Calculated properties

CdIn2SiAs4 [I-4] by r²SCAN -> theoretical density 5.31 g/cm³, ΔE vs. competing phases 22 meV/atom, atomisation energy per atom 3.03 eV per atom
Ti3CO [C2/c], (110) facet by r²SCAN -> work function Φ 2.97 eV
trigonal GST-147 by HSE06 -> computed Eg 0.50 eV [observed: GeSb4Te7 (amorphous): optical gap = 0.5 eV (film, optical transmission)]
La2Cu2Pb [Cmmm] by r²SCAN -> theoretical density 8.17 g/cm³, ΔE vs. competing phases 62 meV/atom, atomisation energy per atom 4.11 eV per atom, DOS(EF) 0.73 per eV per atom